Within scalar-relativistic r²SCAN, a neutral Lu atom interacting with a neutral Au atom in vacuum (pair energy minus the sum of the isolated-atom energies, lowest state found) (remark: not checked against measurements) is found to have a pair potential V(r) at r = 1.6 Å of 16.69 eV, a pair potential V(r) at r = 1.8 Å of 4.704 eV, a pair potential V(r) at r = 2 Å of -0.516 eV and a pair potential V(r) at r = 2.2 Å of -2.739 eV.
Within ωB97M-V/SMD//B3LYP-D4, the first transition state in the aqueous cleavage of the Si-N bond of Si(OH)3-NHCH3 (a cluster model of SiCN) by acid hydrolysis with H3O⁺ (3 further explicit waters, etchant at 1 mol/L, associative path; at this point: Si-O forms) is found to have a Wiberg bond index of the Si–N bond to the leaving group of 0.50, a net atomic charge of the silicon centre from intrinsic atomic orbitals of 1.88 e, an IAO atomic charge on the departing N atom of -0.63 e and a WBI(Si–O, forming) of 0.22.
Within r²SCAN ΔSCF on r²SCAN+rVV10 geometries, an O atom (in C6H17HfN2O2; bonded to O and Hf) of the adsorbed product of the step O-Hf(NEtMe)3* + H2O2 → O-Hf(NEtMe)2(OOH)* + HNEtMe (earlier: Hf(NEtMe)4 binds at O-H and loses NEtMe as HNEtMe) on silanol-terminated SiO2 (α-cristobalite, (101) face) with 4.9 single ≡Si–OH sites per nm² (at a coverage of 0.61/nm²) (remark: not checked against measurements; the product may have lower forms; less sure, as electrons probably drifted into a level that the hole pulls down) is found to have an O 1s BE shift (ref. O bound to H and O in H2O2 gas) of -3.35 eV and a final-state (screening) part of the O 1s shift (relative to O bonded to H and O in gaseous H2O2) of -2.62 eV.
lone aluminum adatom on suspended monolayer 1H-WSe2 with one W and three of its coordinating Se atoms missing, cut from the upper surface was studied in rev-vdW-DF2 on r²SCAN+rVV10 geometries (remark: not checked against measurements; leaving the opening costs more), where its permeation barrier across the sheet, referenced to the lowest-energy site equals 1.50 eV.
Within HSE06 on r²SCAN+rVV10 geometries, Ca-doped polar orthorhombic ZrO2 (Pca2₁) with Ca on 3.12% of cation sites and charge-compensating vacancies on 1.56% of O sites ((001)-oriented film at -2% epitaxial strain, biaxial, one Zr31CaO63 special quasirandom structure, uniform switching in which polar layers become spacers and vice versa) (remark: not checked against measurements) is found to have an energy barrier to polarisation reversal, ΔEb of 43.0 meV per formula unit.
wurtzite AlN with C and O substituting for 2.08% and 2.08% of the anions, respectively (Al48CN46O supercell, cell shape and volume relaxed to zero stress) was studied in DFT-HSE06 (remark: the same calculation in r2SCAN+rVV10 missed its lab check), where its electromechanical coupling factor kt² equals 5.9 %.
An O atom (bonded to 3 In and 1 Ga; 2.68 Å from the defect) at interstitial H (charge +1; as a hydroxyl; nearest metals In at 2.6 Å, Zn at 2.7 Å, In at 2.7 Å, Ga at 2.7 Å and In at 2.8 Å) in amorphous In-Ga-Zn-O (In:Ga:Zn = 3:1:1) was studied in DFT-r2SCAN (remark: such values missed their lab check; a learned potential made the glass), where its ¹⁷O quadrupolar coupling constant C_Q equals -2.36 MHz and its quadrupolar asymmetry equals 0.74.
Within LC-ωPBE-D3(BJ)/SMD//B3LYP-D4, Si-Si bond cleavage in Si(SiH3)2F-SiH3 (a cluster model of silicon) by F⁻ in aqueous solution (plus 3 explicit H2O, etchant conc. 1 M, proceeding associatively) (remark: this method missed its lab check) is found to have an activation free energy at 25 °C (largest rise from the reactants or any earlier minimum) of 95.3 kJ/mol and a decadic logarithm of the Eyring–Polanyi rate per bond in s⁻¹ at 25 °C with etchant at 1 mol dm⁻³ of -3.9.
The reaction HfCl4 → HfCl3* + Cl* at a full inhibitor layer of acetylacetone (enol) (bound by Hacac + OH* → C5H7O2* + H2O; 2.8 per nm²) on w-CoO(0001) with a bridging OH density of 5.7 × 10¹⁴ cm⁻² (Co native oxide model) (1.40 nm² supercell, gas pressure 10 Pa) was studied in transition-state theory on optB88-vdW//r²SCAN+rVV10 (remark: not checked against measurements; an unconfirmed saddle; other bonds change too; the product can fall back, so it assumes a further step that takes 1 s; this method nearly closes the oxide's gap; with estimated vibrations), where its log10 of net reaction events per site per second at 150 °C, disregarding competing reactions equals 4.0, its log10 of net reaction events per site per second at 250 °C, disregarding competing reactions equals 3.7 and its log10 of net reaction events per site per second at 350 °C, disregarding competing reactions equals 3.4.
the gas-phase reaction ZrI2 → ZrI + I was studied in a collision-limit estimate on ωB97M(2)//PBE0-D3(BJ) (remark: not checked against measurements; a ground state's spin is unsure; spin-orbit coupling is treated only roughly), where its upper limit of log10 k∞ (k∞ in s⁻¹) at 200 °C equals -27.2, its upper limit of log10 k∞ (k∞ in s⁻¹) at 300 °C equals -19.8 and its upper limit of log10 k∞ (k∞ in s⁻¹) at 400 °C equals -14.5.
A lanthanum–oxygen divacancy in rhombohedral LaAlO3 (most stable configuration of each charge state) was studied in DD-r²SCAN (remark: rough, as the host's stress is far from linear; the supercell may bias an open shell's anisotropy; not checked against measurements), where its lowest principal elastic dipole moment at charge 0 (positive sign: defect expands the lattice) equals -3.0 eV, its middle principal value of the elastic dipole tensor Pij at q = 0 (positive = expands the crystal) equals -0.1 eV and its largest principal value of the elastic dipole tensor in charge state 0 (positive for lattice expansion) equals 1.8 eV.
One O atom captured by the Al monovacancy in cubic Ni3Al (#221) was studied in RPBE on rescaled r²SCAN geometries (remark: not checked against measurements; run without spin, though r2SCAN would give the crystal moments), where its log10 of the vacancy concentration per host atom required to trap 50% of the O at 100 °C equals -14.9, its log10 of the vacancy concentration per host atom required to trap 50% of the O at 400 °C equals -8.7 and its log10 of the vacancy concentration per host atom required to trap 50% of the O at 800 °C equals -5.8.
Within DFT-HSE06, a defect pair of fluorine on the carbon site and nitrogen on the carbon site in 4H-SiC (4H polytype, charge -1, spin 1/2, on the hexagonal site of C and the quasi-cubic site of C, about C1 symmetry) is found to have a sum of C atomic spin populations of 0.27 electrons, a sum of F atomic spin populations of 0.03 electrons, a sum of N atomic spin populations of 0.00 electrons and a sum of Si atomic spin populations of 0.70 electrons.
wurtzite GaN with Er on 8.33% of the cation sites (stress-free, one quasi-random Ga44Er4N48 cell) was studied in DFT-PBEsol (remark: not checked against measurements), where its open-circuit longitudinal sound velocity along the c axis equals 7.12 km/s.
Within HSE06 on r²SCAN geometries, a Zn atom (neighbours O at 2.01, 2.04, 2.10 and 2.10 Å; H at 1.84 and 2.00 Å; nearest metal In at 2.97 Å; 1.84 Å from the defect) at an O vacancy holding two H (charge 0; as two H on metals; the missing O was bonded to 2 In, 1 Ga and 1 Zn; nearest metals Zn at 2.0 Å, Ga at 2.4 Å, In at 2.5 Å, In at 2.5 Å and Ga at 3.3 Å) in amorphous InGaZnO4 with a low mass density of 4.75 g cm⁻³ (remark: such values missed their lab check; a learned potential made the glass; the sign means little, as η is near 1) is found to have a ⁶⁷Zn quadrupole coupling constant (C_Q) of 8.8 MHz and a quadrupolar asymmetry of 0.95.
Within PBEsol ΔSCF on r²SCAN+rVV10 geometries, a surface Mg atom (bonded to 5 O, and to C of the adsorbate; level with the adsorbate-free surface's top heavy atom) beside intact adsorbed AlMe3 on bare MgO (100) substrate (at a coverage of 0.71/nm²) (remark: its lab check passed, but had no case like this) is found to have a Mg 2p3/2 binding energy shift relative to the substrate peak of 0.65 eV.